HSE06 on r2SCAN geometries predicts that Zn$_{2}$SnO$_{4}$ (P$_{4122}$) with W replacing 6.25% of the Zn atoms, i.e. 1.5×10²¹ W atoms per cm³ (periodic array of neutral dopants, site beside 6 O, at the undoped r2SCAN lattice, site symmetry 2, no spin-orbit coupling) (remark: not checked against measurements; one dopant per cell can't show mixed charge states) has a number of conduction electrons per impurity atom of 1.
TASK on r2SCAN geometries predicts that GaSb:Sn (F-43m, [Sn] = 1.1×10²¹ cm⁻³, 6.25% of the Ga sublattice) (periodic array of neutral dopants, at the undoped r2SCAN+rVV10 lattice, no spin-orbit coupling) (remark: not checked against measurements) has a number of conduction electrons per impurity atom of 1.